Calculated properties

According to r2SCAN meta-GGA, rhombohedral ThZnPN (space group R-3m) has a ΔH_f of -1.35 eV per atom.
At the r²SCAN+rVV10 level, tetragonal LaYSb (space group P4/nmm) shows a ΔH_f of -1.04 eV per atom.
At the r2SCAN meta-GGA level, tetragonal FePd₉Cu₂ (space group P4/mmm) shows a ΔH_f of -0.09 eV per atom.
At the r2SCAN meta-GGA level, cubic La₆Si₂ON (space group Fm-3m) shows a ΔH_f of -1.23 eV per atom.
At the r2SCAN meta-GGA level, tetragonal Ca₃MgAg₄ (space group P4/mmm) shows a ΔH_f of -0.24 eV per atom.
According to r2SCAN meta-GGA, hexagonal Ti₆CoS₂ (space group P-62m) has a ΔH_f of -0.85 eV per atom.
According to r2SCAN meta-GGA, RbAc(SeO3)2 (space group Cc) has a ΔH_f of -1.93 eV per atom.
According to r²SCAN+U, monoclinic K₃Sr₂PuO₆ (space group C2/m) has a ΔH_f of -2.63 eV per atom.
At the r2SCAN meta-GGA level, CaRhBi (space group Pnma) shows a ΔH_f of -0.65 eV per atom.
According to r²SCAN+rVV10, rhombohedral RbK₃Zn₄Cl₁₂ (space group R32) has a ΔH_f of -1.69 eV per atom.
According to r2SCAN meta-GGA, monoclinic LiGd(CN₂)₂ (space group P2₁/m) has a ΔH_f of -0.84 eV per atom.
According to r2SCAN meta-GGA, rhombohedral Nb₃Fe₈Ni (space group R3m) has a ΔH_f of 0.02 eV per atom.
According to r2SCAN meta-GGA, cubic NbFeRu₂ (space group Fm-3m) has a ΔH_f of -0.23 eV per atom.
According to r²SCAN+rVV10, TlScIn2Cl6 (space group R-3) has a ΔH_f of -1.65 eV per atom.
According to r²SCAN+rVV10, RbK2SbBr8 (space group P-1) has a ΔH_f of -1.20 eV per atom.
At the r2SCAN meta-GGA level, V2MoPd (space group P4/nmm) shows a ΔH_f of -0.18 eV per atom.
At the r2SCAN meta-GGA level, CeNbN3 (space group P21/m) shows a ΔH_f of -1.44 eV per atom.
According to r2SCAN meta-GGA, orthorhombic CoNi₁₄Ga (space group Amm2) has a ΔH_f of -0.03 eV per atom.
At the r²SCAN+U level, monoclinic CaLaCuFeO₆ (space group Pc) shows a ΔH_f of -2.23 eV per atom.
At the r2SCAN meta-GGA level, ScZr3P4 (space group P2/c) shows a ΔH_f of -1.57 eV per atom.
According to r²SCAN+rVV10, CsI7Br12 (space group P-1) has a ΔH_f of -0.21 eV per atom.
According to r2SCAN meta-GGA, rhombohedral Zr₃Fe₈Si (space group R3m) has a ΔH_f of -0.16 eV per atom.
At the r2SCAN meta-GGA level, monoclinic TaV₅C₆ (space group C2/m) shows a ΔH_f of -0.54 eV per atom.
At the r²SCAN+U level, monoclinic Y₂NiRhO₆ (space group P2₁/c) shows a ΔH_f of -2.55 eV per atom.